Calculations on electron carriers in monolithium phosphate (Pna2_1, No. 33) with HSE06 + spin-orbit coupling yield a thermoelectric power at room temperature and a carrier density of 1e+18 cm⁻³ of -417 uV/K, a thermoelectric power at room temperature and a carrier density of 1e+19 cm⁻³ of -226 uV/K and a thermoelectric power at room temperature and a carrier density of 1e+20 cm⁻³ of -75 uV/K. Calculations on Mn3Ni2O8 (C2/m, No. 12) with r²SCAN+U yield a mean on-site interatomic force constant (IFC) for Ni of 197 N/m, a mean on-site interatomic force constant (IFC) for Mn of 476 N/m and a mean on-site interatomic force constant (IFC) for O of 250 N/m. Calculations on YSbSe3 (P21/m) with r²SCAN + spin-orbit coupling (remark: The undoped crystal's own electrons and holes change the coefficient by 10 μV/K or more up to 10¹⁸ per cm³ at 900 K, and the second set's often at heavier doping and lower temperature too. Those values hang on the gap, and on giving electrons and holes the same relaxation time. r2SCAN usually makes a gap too narrow. HSE06 gives these bands a gap of 1.27 eV) yield an intrinsic electron or hole concentration at 600 K of 4e+15 per cm³ and an intrinsic electron or hole concentration at 900 K of 2e+17 per cm³. Calculations on Ba4In6O13 (Iba2) with HSE06 + spin-orbit coupling yield a σ/τ (undoped, 900 K) of 0.00017 ×10¹⁸ per Ω m s.